First-principles data

La2Rh3PtSn4 (P-4m2) | DFT-r2SCAN | absorption of a small sphere in water (400 to 700 nm) 23 μm²/μm³ | absorption of a small sphere in water (700 to 1350 nm) 8.1 μm²/μm³
ScMoB₄ (P6/mmm, hexagonal) | DFT-r2SCAN | absorption of a small sphere in water (400 to 700 nm) 15 μm²/μm³ | absorption of a small sphere in water (700 to 1350 nm) 5.4 μm²/μm³
Ti₃Ni₄Ge₂Si₂ (Immm, orthorhombic) | DFT-r2SCAN | absorption of a small sphere in water (400 to 700 nm) 13 μm²/μm³ | absorption of a small sphere in water (700 to 1350 nm) 4.2 μm²/μm³
Ca₂Pd₂Sb (C2/c, monoclinic) | DFT-r2SCAN | absorption of a small sphere in water (400 to 700 nm) 22 μm²/μm³ | absorption of a small sphere in water (700 to 1350 nm) 5.9 μm²/μm³
Ni3PS (P21/m) | DFT-r2SCAN | absorption of a small sphere in water (400 to 700 nm) 26 μm²/μm³ | absorption of a small sphere in water (700 to 1350 nm) 7.0 μm²/μm³
CaMo₂Ge₂C (P4/mmm, tetragonal) | DFT-r2SCAN | absorption of a small sphere in water (400 to 700 nm) 13 μm²/μm³ | absorption of a small sphere in water (700 to 1350 nm) 4.1 μm²/μm³
Sc5Ag (P4/mmm) | DFT-r2SCAN | absorption of a small sphere in water (400 to 700 nm) 23 μm²/μm³ | absorption of a small sphere in water (700 to 1350 nm) 6.8 μm²/μm³
MgTiIr2 (P4/mmm) | DFT-r2SCAN | absorption of a small sphere in water (400 to 700 nm) 10 μm²/μm³ | absorption of a small sphere in water (700 to 1350 nm) 3.8 μm²/μm³
Ag₂CuS₂ (Immm, orthorhombic) | DFT-r2SCAN | absorption of a small sphere in water (400 to 700 nm) 16 μm²/μm³ | absorption of a small sphere in water (700 to 1350 nm) 11 μm²/μm³
Hf₃Zr₃CoAs₂ (P6̄2m, hexagonal) | DFT-r2SCAN | absorption of a small sphere in water (400 to 700 nm) 14 μm²/μm³ | absorption of a small sphere in water (700 to 1350 nm) 4.2 μm²/μm³
La₃GeC (Pmc2₁, orthorhombic) | DFT-r2SCAN | absorption of a small sphere in water (400 to 700 nm) 14 μm²/μm³ | absorption of a small sphere in water (700 to 1350 nm) 5.1 μm²/μm³
Zr5GaSb3 (P63/mcm) | DFT-r2SCAN | absorption of a small sphere in water (400 to 700 nm) 15 μm²/μm³ | absorption of a small sphere in water (700 to 1350 nm) 4.7 μm²/μm³
Y₄ZnIn₃ (P4/mmm, tetragonal) | DFT-r2SCAN | absorption of a small sphere in water (400 to 700 nm) 14 μm²/μm³ | absorption of a small sphere in water (700 to 1350 nm) 3.9 μm²/μm³
La2SnSe (I41/amd) | r²SCAN+rVV10 | absorption of a small sphere in water (400 to 700 nm) 17 μm²/μm³ | absorption of a small sphere in water (700 to 1350 nm) 8.1 μm²/μm³
La₂Pt₈Si (Amm2, orthorhombic) | DFT-r2SCAN | absorption of a small sphere in water (400 to 700 nm) 15 μm²/μm³ | absorption of a small sphere in water (700 to 1350 nm) 3.9 μm²/μm³
CaU₃P₄ (Cmmm, orthorhombic) | DFT-r2SCAN | absorption of a small sphere in water (400 to 700 nm) 11 μm²/μm³ | absorption of a small sphere in water (700 to 1350 nm) 8.0 μm²/μm³